DFT results

Crystal & Symmetry & System & Theory & Remark & Result \\
\hline
tungsten diselenide & R$\bar{3}$m, No. 166 & - & rVV10 & - & ω$_{max}$(Γ) of the simulation cell 250.4 cm^-1 \\
TiNiPd$_2$ & F222, No. 22 & - & PET-OMat-S (machine-learned potential) & - & ω$_{max}$(Γ) of the simulation cell 222.3 cm^-1; ΔH$_{mix}$ relative to TiPd$_3$ (I4/mmm) and TiNi$_3$ (I4/mmm) 33.76 meV/atom \\
LiGaSeS & I2$_1$2$_1$2$_1$, No. 24 & - & HSE06 & - & ω$_{max}$(Γ) of the simulation cell 354.6 cm^-1; ΔH$_{mix}$ relative to LiGaS$_2$ (I$\bar{4}$2d) and LiGaSe$_2$ (I$\bar{4}$2d) 5.416 meV/atom; directional harmonic mean hole mass ⟨1/m$_h$*⟩⁻¹ 0.575 m_e \\
MgLiVO$_4$ & Cmcm, No. 63 & - & r2SCAN+D3(BJ)-ATM & - & ω$_{max}$(Γ) of the simulation cell 923.4 cm^-1 \\
Sc$_4$O$_4$I$_3$Br & Cm, No. 8 & - & r2SCAN+D3(BJ) & - & ω$_{max}$(Γ) of the simulation cell 578.9 cm^-1 \\
Zn3Cd2S2Te3 & Cm & - & PBE0-1/3 & - & ω$_{max}$(Γ) of the simulation cell 299.2 cm^-1 \\
La$_2$Lu$_3$ZrGa$_4$ & C222, No. 21 & - & PET-OMAD-S (machine-learned potential) & - & ω$_{max}$(Γ) of the simulation cell 213.1 cm^-1; ΔH$_{mix}$ relative to LaLu$_2$Ga$_2$ (I4/mmm) and LaZr$_2$Ga$_2$ (I4/mmm) 28.71 meV/atom \\
ZrTaIrSi$_2$ & F222, No. 22 & - & MACE-MPA-0 (machine-learned potential) & - & ω$_{max}$(Γ) of the simulation cell 495.2 cm^-1 \\
bismuth scandate & R3c, No. 161 & - & r2SCAN & - & ω$_{max}$(Γ) of the simulation cell 668.3 cm^-1 \\
titanium triselenide & P2$_1$/m, No. 11 & - & r2SCAN+D3(BJ) & - & ω$_{max}$(Γ) of the simulation cell 338.5 cm^-1 \\
BaMgO2 & Pmma & - & PBEsol & - & ω$_{max}$(Γ) of the simulation cell 578.3 cm^-1 \\
Ga$_4$AsP$_3$ & Amm2, No. 38 & - & r2SCAN & - & ω$_{max}$(Γ) of the simulation cell 390.8 cm^-1; ΔH$_{mix}$ relative to GaAs (P42/mnm) and GaP (P42/mnm) 5.784 meV/atom \\
Ru2ZrGe & P4/mmm & - & PET-OMat-S (machine-learned potential) & - & ω$_{max}$(Γ) of the simulation cell 259.1 cm^-1 \\
Ga$_2$Te$_4$S & C2/m, No. 12 & - & SevenNet-0+D3(BJ) (machine-learned potential) & - & ω$_{max}$(Γ) of the simulation cell 233.7 cm^-1 \\
MnCr$_2$Se$_4$ & P$\bar{1}$, No. 2 & biaxially strained by -1% in the (001) plane & PET-OMat-S (machine-learned potential) & doubtful & ω$_{max}$(Γ) of the simulation cell 264.3 cm^-1; ΔE vs. the undeformed cell 1.338 meV/atom; half-trace of the in-plane stress tensor (compression negative) -1.050 GPa \\
orthorhombic lanthanum scandate & Pnma, No. 62 & - & PBEsol & - & ω$_{max}$(Γ) of the simulation cell 660.2 cm^-1 \\
Ge$_2$IBr$_3$ & P$\bar{3}$m1, No. 164 & - & r2SCAN+rVV10 & - & ω$_{max}$(Γ) of the simulation cell 191.5 cm^-1; ΔH$_{mix}$ relative to GeI$_2$ (P$\bar{3}$m1) and GeBr$_2$ (P$\bar{3}$m1) 5.444 meV/atom \\
MnFeInGa & Pmmm, No. 47 & - & SevenNet-l3i5 (machine-learned potential) & - & ω$_{max}$(Γ) of the simulation cell 254.8 cm^-1 \\
Na4BrCl3 & Pm-3m & - & PBEsol & - & ω$_{max}$(Γ) of the simulation cell 196.5 cm^-1; ΔH$_{mix}$ relative to NaBr (Fm$\bar{3}$m) and NaCl (Fm$\bar{3}$m) 9.266 meV/atom \\
stannite-type CZGSe & - & - & PET-OMat-S (machine-learned potential) & - & ω$_{max}$(Γ) of the simulation cell 258.8 cm^-1 \\
ZrVBr6 & P-31m & at 4.5 GPa & HSE06+D3(BJ) & - & ω$_{max}$(Γ) of the simulation cell 307.1 cm^-1; highest spin moment of any atom 2.496 Bohr magnetons \\
Cs$_2$Na$_2$Mg$_4$Sb$_3$As & I4mm, No. 107 & - & r2SCAN & - & ω$_{max}$(Γ) of the simulation cell 316.7 cm^-1; ΔH$_{mix}$ relative to CsNaMg$_2$Sb$_2$ (P4mm) and CsNaMg$_2$As$_2$ (P4mm) 16.20 meV/atom \\
half-Heusler CuMgSb & F-43m & - & HSE06 & - & ω$_{max}$(Γ) of the simulation cell 224.1 cm^-1 \\
Al$_2$TeSBr$_2$ & P$\bar{1}$, No. 2 & - & HSE06+D3 & - & ω$_{max}$(Γ) of the simulation cell 493.9 cm^-1 \\
IrRhP$_2$S$_2$ & P2$_1$, No. 4 & - & HSE06 & - & ω$_{max}$(Γ) of the simulation cell 492.5 cm^-1; ΔH$_{mix}$ relative to IrPS (P213) and RhPS (P213) -0.625 meV/atom \\
Ba$_3$SrCa$_2$F$_6$ & C2/m, No. 12 & - & BLYP & - & ω$_{max}$(Γ) of the simulation cell 295.8 cm^-1; ΔH$_{mix}$ relative to BaCaF$_2$ (R$\bar{3}$m) and BaSrF$_2$ (R$\bar{3}$m) 2.213 meV/atom \\
Zr$_5$TiO$_6$ & P$\bar{6}$, No. 174 & - & MACE-MPA-0 (machine-learned potential) & - & ω$_{max}$(Γ) of the simulation cell 536.4 cm^-1; ΔH$_{mix}$ relative to TiO (P$\bar{6}$2m) and ZrO (P$\bar{6}$2m) -7.989 meV/atom \\
LaYInGe & Amm2, No. 38 & - & MACE-MPA-0 (machine-learned potential) & - & ω$_{max}$(Γ) of the simulation cell 154.2 cm^-1 \\
bismuth sulfide iodide & P3m1, No. 156 & - & r2SCAN+D3(BJ) & - & ω$_{max}$(Γ) of the simulation cell 240.2 cm^-1 \\
cadmium telluride & Cm, No. 8 & - & PET-OMat-S (machine-learned potential) & - & ω$_{max}$(Γ) of the simulation cell 141.9 cm^-1 \\
KRbZnSnTe4 & I222 & - & r2SCAN+D3(BJ)-ATM & - & ω$_{max}$(Γ) of the simulation cell 202.7 cm^-1 \\
CuCl3 & C2/m & -1.2% uniaxial strain along [001] & r2SCAN+D3(BJ) & - & ω$_{max}$(Γ) of the simulation cell 296.2 cm^-1; highest spin moment of any atom 0.782 Bohr magnetons; ΔE vs. the undeformed cell 0.219 meV/atom; axial stress under uniaxial loading (tensile positive) -0.280 GPa \\